Calculated properties

Within r²SCAN, an In atom (bonded to 5 O; 3.08 Å from the defect) at interstitial H (charge -1; as H on metal; nearest metals Zn at 1.8 Å, In at 1.9 Å, In at 2.8 Å, Ga at 2.8 Å and In at 3.1 Å) in amorphous InGaZnO4 with a low mass density of 5.24 g cm⁻³ (remark: not checked against measurements; a learned potential made the glass; usually not the lowest form at this charge; without the cell's charged background, about 0.2 eV higher per unit of positive charge; with the core hole its sign may differ) is found to have an In 1s BE shift (initial state only) vs. mean In BE of the defect-free film of -0.22 eV and a defect-induced initial-state shift in the In 1s binding energy of the same atom of -0.04 eV.